First-principles data

HSE06-D3(BJ)//r2SCAN+rVV10 with a CCSD(T) cluster correction run on α-quartz SiO2(0001) with 9.7 geminal silanols per nm², etch step (*O)2SiF2 + CF2(g) → (*O)SiF2-CF2-*O (CF2 inserting into the Si-O back bond), 1.44 nm² cell (remark: r2SCAN+rVV10 missed its lab check on barriers; a higher saddle may lie on the way) finished: barrier height ΔE‡ above the adsorbed pre-reaction complex = 1.60 eV, ΔETS vs. isolated reactants = 1.16 eV, reverse barrier = 1.12 eV
r²SCAN run on low-density non-crystalline InGaZnO4 (mass density 4.75 g/cm³), Ga atom (bonded to 4 O; 3.82 Å from the defect) at an O vacancy (charge 0; the missing O was bonded to 1 In and 2 Ga; nearest metals Ga at 1.5 Å, In at 1.9 Å, Ga at 2.7 Å, Zn at 3.2 Å and Zn at 3.3 Å) (remark: such values missed their lab check; a learned potential made the glass; the sign means little, as η is near 1) finished: ⁷¹Ga C_Q = 13.9 MHz, quadrupolar asymmetry parameter ηQ = 0.92
RPBE//rev-vdW-DF2 run on CCH2OH* → CCHOH* + H* on Ru(0001) (remark: not checked against measurements) finished: reaction energy at infinite separation of the adsorbed species = -0.45 eV
r2SCAN on HSE06 geometries run on α-Al2O3 (space group R-3c), C on Al's site next to a vacancy of Al, charge +2, spin 2, about C1 symmetry (remark: the ground state is unsure) finished: total spin population on the Al atoms = -0.07 electrons, total spin population on the C atoms = 0.00 electrons, total spin population on the O atoms = 4.07 electrons
r2SCAN-D4//ωB97X-D3(BJ) run on gaseous Fe(CO)2⁻, doublet, anion of: dicarbonyliron (remark: the quartet is spin-contaminated, so the true gap may differ much; a ground state's spin is unsure) finished: quartet-state electronic energy with respect to the doublet state = -0.31 eV
LAK + Boltzmann transport with a constant mean free path run on orthorhombic NbNiAs (space group Pnma), DFT-r2SCAN optimised structure, b0 < a0 < c0 (remark: not checked against measurements) finished: three-axis-averaged transverse orbital Δρ/ρ(0) at Bℓ = 100 T nm (ℓ the mean free path) = 7.8 %, three-axis-averaged transverse orbital Δρ/ρ(0) at Bℓ = 1000 T nm (ℓ the mean free path) = 200 %, orbital Δρ/ρ (B ∥ I, three-axis average, Bℓ = 100 T nm) = 4.1 %, orbital Δρ/ρ (B ∥ I, three-axis average, Bℓ = 1000 T nm) = 43 %
DD-r2SCAN run on monoclinic hafnium dioxide (space group P2_1/c), carbon interstitial (C_i), total magnetic moment 0 μB for q = 0 and 1 μB for q = -1, metastable configuration at q = -1 (remark: a lower electronic state was found; one charge is never the lowest (negative U); such values missed their lab check) finished: E(q = 0, Req of q = -1) − E(q = 0, Req of q = 0) = 1.97 eV, Huang–Rhys factor for lattice relaxation after the charge-state change -1 → 0, evaluated in charge state 0 = 59, effective phonon frequency ħΩ for charge state 0 in the 0/-1 configuration coordinate diagram = 30 meV, E(q = -1, Req of q = 0) − E(q = -1, Req of q = -1) = 1.78 eV, Huang–Rhys factor for lattice relaxation after the charge-state change 0 → -1, evaluated in charge state -1 = 58, effective phonon frequency ħΩ for charge state -1 in the 0/-1 configuration coordinate diagram = 27 meV
r2SCAN+rVV10 run on β-Si3N4(0001) with surface densities of 6.0 nm⁻² for NH2 and 6.0 nm⁻² for NH, band of the N-H stretch of weakly hydrogen-bonded NH bonded to two Si (mixed with the antisymmetric N-H stretch of NH2 bonded to Hf and Si; one mode per cell) at the reacting site after the step N-H* + Hf(NMe2)4 → N-Hf(NMe2)3* + HNMe2, 1.5 nm² surface cell (remark: the product may have lower forms) finished: average bond length for the stretching mode = 1.012 Å, interatomic force constant along the bond axis, from the Cartesian Hessian = 41.2 eV/Å², weight of the assigned motion in the band = 77 %, H-bond contact distance between H and N = 2.23 Å
r2SCAN + T-matrix and Boltzmann transport run on elemental silicon-I, lithium interstitial (Li_i), [defect] = 1×10²⁰ cm⁻³, q = +1, ignoring scattering from mobile carriers (remark: this method missed its lab check on dopants that give free carriers) finished: loss of lattice thermal conductivity (LTC) at 300 K = 16 %, additional thermal resistivity at 300 K = 1.2 m K/kW
harmonic transition-state theory on RPBE//rev-vdW-DF2 run on CCHCHCHCHCC* → CCCHCHCHCC* + H* on Mo(110) finished: decadic logarithm of the forward rate coefficient in s⁻¹ at 200 °C = 4.2, decadic logarithm of the forward rate coefficient in s⁻¹ at 300 °C = 5.8, decadic logarithm of the forward rate coefficient in s⁻¹ at 400 °C = 6.9, base-10 logarithm of the per-site reverse rate constant in s⁻¹ at 300 °C and unit coverages = 3.2
RPBE-D3(0) on r2SCAN+rVV10 geometries run on one N atom on defective freestanding ML h-BN (single V_B) (remark: barely checked against measurements) finished: E(host) + E(free atom) − E(host + atom) at the lowest-energy site = 8.37 eV, energy relative to ½ N2 (at its deepest site) = -3.33 eV, energy relative to an adatom on the pristine sheet (at its deepest site) = -7.95 eV